DFT results

Co<sub>8</sub>O<sub>9</sub> (P3m1) by r²SCAN+U → maximum on-site magnetic moment 2.47 μB, magnetisation μ<sub>0M</sub> 0.00 T, energy change from FM to the most stable non-FM ordering -52.3 meV per magnetic atom
2H-niobium(IV) sulfide (P6<sub>3</sub>/mmc), (0001) surface by r²SCAN+rVV10 → E<sub>vac</sub> − E<sub>VBM</sub> 6.30 eV
Tl<sub>6</sub>W<sub>2</sub>TeO<sub>18</sub> (P3) by r²SCAN+rVV10 → average volume per atom 13.2 Å³ per atom
CuMgZnAlSe4 (I-4) by r2SCAN meta-GGA → magnetic moment per atom 0.00 μB/atom
Cs<sub>3</sub>SbO<sub>4</sub> (Pmmn) by HSE06 hybrid DFT → computed band gap E<sub>g</sub> 4.53 eV
Mn<sub>3</sub>Rh<sub>2</sub>AuHg<sub>2</sub> (Pmm2) by r2SCAN meta-GGA → heat of formation -0.25 eV atom⁻¹
Be<sub>4</sub>PaN<sub>4</sub> (I4/m) by HSE06 hybrid DFT → computed smallest valence-to-conduction band separation at the same k-point 1.86 eV
LiMg<sub>3</sub>Ga<sub>3</sub>Te<sub>8</sub> (P-4) by r2SCAN meta-GGA → bulk elastic modulus 32 GPa
Mg3Cu4CdP4 (Pm) by HSEsol → computed band gap E<sub>g</sub> 0.13 eV
Na8HfSi6O18 (R-3m) by r2SCAN meta-GGA → Wulff-averaged surface energy 1.17 J/m^2, flatness of the equilibrium crystal shape 1.57, elongation ratio of the Wulff shape 1, formation energy E<sub>f</sub> of 5 nm NPs -2.658 eV atom⁻¹
Cu2V4O11 (C2/m) by r²SCAN+U+rVV10 → magnetic moment per atom 0.00 μB/atom
BaZrTiTaN4 (R3m) by r2SCAN meta-GGA → heat of formation -1.44 eV atom⁻¹
NaZr5N7 (Cmcm) by r2SCAN meta-GGA → average volume per atom 13.1 Å³ per atom
Ba2Zn(BO3)2 (C2/m) by r2SCAN meta-GGA → G 35 GPa, Young's modulus of elasticity 90 GPa
Ir4GaAl3 (P4/mmm) by r2SCAN meta-GGA → G 108 GPa, Young's modulus of elasticity 285 GPa
Na<sub>2</sub>Mg<sub>5</sub>Al<sub>18</sub>O<sub>32</sub>F<sub>2</sub> (R-3m) by HSE06 hybrid DFT → computed band gap E<sub>g</sub> 5.59 eV
Nb<sub>2</sub>Re (I4/mmm), (105) surface by r2SCAN meta-GGA → electron work function 4.10 eV
Sc3Ni13B2 (P6/mmm), (0001) surface by r2SCAN meta-GGA → r2SCAN molecular adsorption energy of NH<sub>3</sub> -1.10 eV
Na<sub>2</sub>HgCl<sub>4</sub> (disodium tetrachloromercurate) (Fd-3m) by r2SCAN meta-GGA → high-frequency dielectric constant ε<sub>∞</sub> (r2SCAN) 2.92
CdZnSn<sub>2</sub>O<sub>6</sub> (R3) by r2SCAN meta-GGA → G 81 GPa, Young's modulus of elasticity 212 GPa
Hf5Si3N (P63/mcm), (10-11) surface by GGA-PBEsol → surface formation energy 2.31 J/m^2
ordered Sc<sub>2</sub>Se<sub>1.5</sub>S<sub>1.5</sub> (P2<sub>1</sub>/m) by r²SCAN+rVV10 → magnetic moment per atom 0.00 μB/atom
LiReO<sub>4</sub> (lithium rhenate(VII)) (P3<sub>1</sub>21) by r2SCAN meta-GGA → magnetic moment per atom 0.00 μB/atom
La4ZrN5 (I4) by r2SCAN meta-GGA → average volume per atom 17.2 Å³ per atom
NaY<sub>2</sub>Al<sub>3</sub>Hf<sub>2</sub>O<sub>12</sub> (I4<sub>1</sub>/acd) by r2SCAN meta-GGA → average volume per atom 12.0 Å³ per atom
Hf3Os2Hg2 (I4/mmm) by r2SCAN meta-GGA → average volume per atom 19.0 Å³ per atom
Zr<sub>6</sub>Pd<sub>16</sub>Zn<sub>7</sub> (Fm-3m), (210) surface by r2SCAN meta-GGA → surface formation energy 1.60 J/m^2
Bi<sub>2</sub>SCl<sub>4</sub> (I4/mcm) by r²SCAN+D4 → computed band gap E<sub>g</sub> 1.11 eV
LiCuSc2Se4 (P21/m), (001) surface by r2SCAN meta-GGA → surface formation energy 0.41 J/m^2
YSn<sub>2</sub>Ge (Cmcm), (131) surface by r2SCAN meta-GGA → electron work function 3.90 eV
Mg<sub>10</sub>P<sub>4</sub>N<sub>13</sub>F (Cm) by HSE06 hybrid DFT → computed band gap E<sub>g</sub> 3.95 eV
BaHgSe<sub>2</sub> (Pca2<sub>1</sub>) by r²SCAN+rVV10 → heat of formation -1.33 eV atom⁻¹